{"compound": "TlCuHfS3", "space_group": "#63", "system": "(110) surface plane, 3.5 Å film", "method": "vdW-DF3-opt2", "ionization potential [eV]": 4.7}
{"compound": "double perovskite La2ZnIrO6", "system": "(010) surface plane, 5.7 Å film", "method": "r2SCAN", "ionization potential [eV]": 4.8}
{"compound": "Ca2PbSnO6", "system": "(010)-oriented film, about 12 Å thick (on the ordered crystal's own axes), with Se for the outermost O", "method": "vdW-DF2", "ionization potential [eV]": 6.5}
{"compound": "LaTlI", "space_group": "#164", "system": "two-dimensional crystal, 2 layers", "method": "r2SCAN+D3(BJ)", "ionization potential [eV]": 4.1}